compound & space group & case & functional & remark & result \\
\hline
BaCuBiAs & P4/nmm & (100) surface, 6.5 Å film & LDA & - & work function 3.8 eV \\
tetragonal Mg2ZnN2(110) surface & I4/mmm, tetragonal & 6.6 Å film & HSE06 & - & electron affinity 3.1 eV \\
orthorhombic BaHfS3 (barium hafnium sulfide) & Cmcm, orthorhombic & - & HISS & doubtful & mean electron mass 0.49 electron masses \\
monoclinic Rh5PtAl6 & C2/m, monoclinic & cadmium on the aluminum site (Cd_{Al}) (next to 6 Al, 2 Pt and 6 Rh), 1 in 18 & r2SCAN & - & density of states within about 0.4 eV of the Fermi level 0.319 states/eV per atom \\
CoAl6Si2 & P31m & neutral Al vacancy (12-fold site), 27-atom cell & r2SCAN & - & density of states within about 0.4 eV of the Fermi level 0.311 states/eV per atom \\
monoclinic KMo2O2Cl7 & C2/c, monoclinic & selenium on the chlorine site (Se_{Cl}) (site 4 of 4), 1 in 14 & WC & doubtful: it includes the strain energy of another functional's geometry & substitution energy 1.7 eV \\
monoclinic La2ZnSi(010) surface & P2_1/m, monoclinic & 4.1 Å film & PBEsol & - & surface energy 1.0 J/m² \\
trigonal K2SO3 (potassium sulfite) & P-3m1, trigonal & nitrogen on the oxygen site (N_{O}), 1 in 18 & HSE06 & - & calculated widest gap near the Fermi level 3.199 eV; calculated gap between filled and empty levels 2.699 eV; net spin moment of the cell 1 μB; largest spin moment on one atom 0.294 μB \\
tetragonal CaNiCuSi2 & I-4m2, tetragonal & neutral copper monovacancy (V_{Cu}), 25-atom cell & vdW-DF3-opt1 & - & density of states within about 0.4 eV of the Fermi level 0.499 states/eV per atom \\
cubic MnFeAs(110) surface & F-43m, cubic & 3.8 Å film & MS-PBEl & doubtful & work function 4.0 eV \\
tetragonal MoWFe4Pt6 & I4/mmm, tetragonal & - & EAM (force field) & - & volume 14 Å³ per atom \\
rhombohedral Ba6Ni5O15 & R32, rhombohedral & gold on the nickel site (Au_{Ni}) (site 2 of 3), 1 in 5 & PBEsol & - & net spin moment of the cell 3 μB; largest spin moment on one atom 1.458 μB \\